{"formula": "bare (100) face of TiN", "case": "surface Ti atom (bonded to 5 N, and to P of the adsorbate; 0.1 Å below the adsorbate-free surface's top heavy atom) beside intact adsorbed PH3, adsorption density 0.86 nm⁻²", "xc": "RPBE ΔSCF on r2SCAN+rVV10 geometries", "remark": "its lab check passed, but had no case like this", "core-level Ti 2p3/2 binding-energy shift (relative to the substrate's own line) [eV]": -0.01}
{"formula": "bare C54-TiSi2(001)", "case": "surface Ti atom (bonded to 8 Si, and to O of the adsorbate; 0.2 Å above the adsorbate-free surface's top heavy atom) beside intact adsorbed OH, coverage 0.64 per nm²", "xc": "RPBE ΔSCF on r2SCAN+rVV10 geometries", "remark": "its lab check passed, but had no case like this; the thin slab distorts; the surface is metastable, as it has a lower form", "core-level Ti 2p3/2 binding-energy shift (relative to the substrate's own line) [eV]": 1.04}